DFT results

crystal	space group	case	functional	ionization potential [eV]	experiment
NaMnCl3	R-3	(10-11) surface, 16.2 Å film	DFT (PBEsol)	5.2	-
Rb2O	-	(10-10)-oriented slab, with a thickness of about 14 Å	r2SCAN meta-GGA	1.5	-
Cs2ThI6	-	(111)-oriented slab, thickness ≈ 14 Å, indices referred to the ordered cell, Br substituted for the outermost I	TASK	6.1	-
NaO	No. 71	(010) surface, 12.1 Å thick film	r2SCAN meta-GGA	4.0	-
Pb4SnSeTe4	No. 166	(11-20) surface, 9.0 Å thick film	SOGGA	4.6	-
CuInS2	No. 160	(11-20) surface, 3.9 Å thick film	DFT-LDA	5.7	CuInS2 (I-42d): ionisation energy = 5.05 eV
BaS2	C2/c	(010) surface, 9.4 Å film	SCAN	4.6	-
Cs2PtF4Cl2	No. 139	(100) surface, 7.0 Å thick film	HSE12	8.2	-